compound & symmetry & case & method & remark & result \\
\hline
titanium nickel germanide (TiNiGe2) & P4/nmm & - & DFT (PBEsol) & - & volume 14.2 Å³/atom \\
Ba2SeTe & R-3m & Bi_Te, 1/7 substitution & r2SCAN meta-GGA & doubtful & largest spin moment on one atom 0.565 μB \\
Ru5Ni2 intermetallic & R-3m & (11-20) face, 5.3 Å thick film & DFT (PBEsol) & - & density of states within about 0.2 eV of the Fermi level 1.435 states/eV per atom \\
Pd5Zn2Si & Pbam & (100) surface, 5.4 Å film & HSE06 hybrid DFT & doubtful: it includes the strain energy of another functional's geometry & surface energy 1.39 J/m2 \\